TaAl3 [I4/mmm], D022 structure, under a constant hydrostatic pressure of 4 GPa, in tension along [100], other stresses relaxed, stress and strain counted from the hydrostatic state
functional: DFT-PBEsol
Cauchy stress at 1% tensile strain: 2.29 GPa
Cauchy stress at 2.5% tensile strain: 5.63 GPa
Cauchy stress at 5% tensile strain: 11.0 GPa
Cauchy stress at 7.5% tensile strain: 15.7 GPa
Cauchy stress at 10% tensile strain: 19.5 GPa
Cauchy stress at 12.5% tensile strain: 22.1 GPa

chlorinated monoclinic HfO2(-111) with 2.3 terminal Cl per nm² and 6.9 bridging Cl per nm², recoil ejection of O from the surface, kick 25° from the outward normal at a random open azimuth to the O atom with 3 O-Hf bonds to the surface, 2.20 Å below the highest atom, 1.31 nm² cell at 0 K
functional: RPBE on r2SCAN geometries
remark: not checked against measurements
energy cost of removing a neutral oxygen atom with all atomic positions fixed: 8.32 eV